## hafnium orthosilicate in No. 141, La_Hf–Y_Hf pair, charge 0, spin 1, about C1 symmetry, nucleus: O with 1 Si at 1.62 Å, 1 Hf at 2.15 Å and 1 Y at 2.60 Å, 6.67 Å from the atom with the most spin
HSE06 results
remark: the defect's images may have set the spin's place
net p spin on the atom (in its PAW sphere): 0.398 electrons

## HfZrO4 in Pc, W on Hf's site next to interstitial H, polar orthorhombic phase, Hf and Zr in alternate (001) planes, charge 0, spin 1/2, about C1 symmetry, nucleus: O with 1 Hf at 2.10 Å, 1 H at 2.11 Å, 2 Zr at 2.15 to 2.26 Å and 1 W at 2.22 Å, 2.22 Å from the atom with the most spin
HSE06 results
net p spin on the atom (in its PAW sphere): -0.003 electrons

## gallium(III) nitride, F_N–Li_Ga pair, charge +1, spin 1/2, about Cs symmetry, nucleus: N with 4 Ga at 1.95 to 1.96 Å, 3.0 Å from the atom with the most spin, mean of 2 alike
HSE06 results
net p spin on the atom (in its PAW sphere): 0.034 electrons

## low quartz (silicon dioxide), Hf_Si–N_O pair, charge +1, spin 1, about C1 symmetry, nucleus: O with 1 Si at 1.61 Å and 1 Hf at 1.88 Å, 2.86 Å from the atom with the most spin
HSE06 results
net p spin on the atom (in its PAW sphere): 0.015 electrons

## hexagonal lanthanum(III) oxide in No. 164, Si_La–O_i pair, charge +2, spin 1/2, about Cs symmetry, nucleus: O with 4 La at 2.34 to 2.41 Å and 1 O at 2.58 Å, 2.58 Å from the atom with the most spin
HSE06 results
net p spin on the atom (in its PAW sphere): 0.028 electrons

## wurtzite AlN in P63mc, Pt on Al's site, charge -1, spin 1, about Cs symmetry, nucleus: N with 3 Al at 1.84 to 1.85 Å and 1 Pt at 2.17 Å, 2.17 Å from the atom with the most spin
HSE06 results
net p spin on the atom (in its PAW sphere): 0.113 electrons

## corundum (aluminium oxide), Sc_Al, charge -1, spin 1/2, about C1 symmetry, nucleus: O with 4 Al at 1.85 to 1.98 Å, 3.31 Å from the atom with the most spin
HSE06 results
net p spin on the atom (in its PAW sphere): 0.004 electrons

## monoclinic hafnium dioxide, La_Hf–Zr_Hf pair, charge +2, spin 3/2, about C1 symmetry, nucleus: O with 2 Hf at 2.05 to 2.11 Å, 1 O at 2.10 Å and 1 La at 2.34 Å, 6.03 Å from the atom with the most spin
HSE06 results
net p spin on the atom (in its PAW sphere): 0.425 electrons

## monoclinic zirconium oxide, In_Zr, charge 0, spin 1/2, about C1 symmetry, nucleus: O with 3 Zr at 2.10 to 2.17 Å and 1 O at 2.33 Å, 2.33 Å from the atom with the most spin
HSE06 results
remark: a lower, rearranged state exists
net p spin on the atom (in its PAW sphere): 0.245 electrons

## tetragonal germanium oxide, Zn_Ge, charge 0, spin 1, about Cs symmetry, nucleus: O with 2 Ge at 1.83 Å and 1 Zn at 1.98 Å, 2.81 Å from the atom with the most spin, mean of 2 alike
HSE06 results
net p spin on the atom (in its PAW sphere): 0.062 electrons

## bixbyite indium sesquioxide in No. 206, As_O, charge +2, spin 1/2, about C1 symmetry, nucleus: O with 1 As at 1.79 Å and 2 In at 2.23 to 2.24 Å, 1.79 Å from the atom with the most spin
HSE06 results
remark: this charge is never the stable one
net p spin on the atom (in its PAW sphere): 0.064 electrons

## magnesia, B_Mg–Sc_Mg pair, charge -1, spin 1/2, about Cs symmetry, nucleus: O with 5 Mg at 1.98 to 2.06 Å, 3.23 Å from the atom with the most spin
HSE06 results
net p spin on the atom (in its PAW sphere): 0.009 electrons

## beta-gallia, C_O–Ca_Ga pair, charge 0, spin 1/2, on the O site with 3 Ga at a mean 1.91 Å and the Ga site with 6 O at a mean 2.00 Å, about C1 symmetry, nucleus: O with 3 Ga at 1.83 to 1.99 Å, 2.71 Å from the atom with the most spin
HSE06 results
net p spin on the atom (in its PAW sphere): 0.021 electrons

## cubic yttrium(III) oxide, Zn_Y, charge +2, spin 3/2, on the Y site with 6 O at a mean 2.28 Å, about C3 symmetry, nucleus: O with 4 Y at 2.26 to 2.31 Å, 2.82 Å from the atom with the most spin, mean of 3 alike
HSE06 results
remark: a lower, rearranged state exists; the ground state is unsure
net p spin on the atom (in its PAW sphere): 0.025 electrons

## β-Si3N4 in P63/m, interstitial Ir, charge +1, spin 1, about S6 symmetry, nucleus: N with 3 Si at 1.76 Å and 1 Ir at 2.46 Å, 2.46 Å from the atom with the most spin, mean of 6 alike
HSE06 results
net p spin on the atom (in its PAW sphere): 0.043 electrons

## tetragonal strontium titanium oxide in No. 140, Mg_Ti–V_O pair, charge +1, spin 1/2, on the O site with 4 Sr and 2 Ti at a mean 2.49 Å, about C1 symmetry, nucleus: O with 2 Ti at 1.90 to 2.05 Å and 2 Sr at 2.62 to 2.68 Å, 2.85 Å from the atom with the most spin
HSE06 results
remark: this charge is never the stable one; some of the distortion may be the host's own
net p spin on the atom (in its PAW sphere): 0.028 electrons

## cubic BN, boron-site copper, charge 0, spin 1, about C2v symmetry, nucleus: N with 3 B at 1.49 to 1.53 Å and 1 Cu at 1.79 Å, 1.79 Å from the atom with the most spin, mean of 2 alike
HSE06 results
net p spin on the atom (in its PAW sphere): 0.100 electrons

## sinoite (disilicon dinitride oxide), Al_Si–N_O pair, charge 0, spin 1, about C1 symmetry, nucleus: N with 3 Si at 1.70 to 1.73 Å, 2.71 Å from the atom with the most spin
HSE06 results
net p spin on the atom (in its PAW sphere): 0.041 electrons